Simulation summary

compound	system	functional	remark	log10 of the uptake rate on O-covered W over that on SiO2 (250 °C)	log10 of the uptake rate on O-covered W over that on SiO2 (400 °C)	log10 of the uptake rate on O-covered W over that on SiO2 (550 °C)
half-monolayer threefold-hollow O on W(110) in a 2×1 arrangement versus amorphous SiO2 with 4.1 surface OH per nm²	initial uptake of MoOCl4 with no inhibitor, precursor at 10 Pa	transition-state theory on r²SCAN+rVV10 (no better than guessing on published processes)	this method missed its lab check on sticking probabilities; first steps on ideal surfaces, not a film's selectivity; one patch of a glass that a learned potential made; the slab has a lower form; this approach missed its lab check on selectivity; uptake on O-covered W may be too high	1.2	1.8	2.3